Computed values

Task: estimate the r2SCAN meta-GGA result for cadmium indium bromide (CdInBr3) [Pnma, No. 62].
Answer: ρ_calc 4.99 g/cm³ and cohesive energy 2.44 eV atom⁻¹